Computed values

DFT (PBEsol) predicts that the GaSbP$_6$ (11$\bar{2}$0) surface (space group R3m) (slab thickness = 7.3 Å) has a γ$_{surf}$ of 0.48 J m⁻².
rVV10 predicts that a sheet of GeSb2Se2Te2 (space group R3m) (1 layer) (remark: doubtful) has an ionisation energy of 4.55 eV.
DFT (PBEsol) predicts that a thin film exposing the (001) face of LuN (t ≈ 10 Å, outermost Lu atoms replaced with Ti) has a computed electronic band gap of 0.00 eV.
DFT (r2SCAN) gives Si2GeSn (space group P3m1) a cell parameter a of 4.074 angstrom and a cell length c of 13.46 angstrom.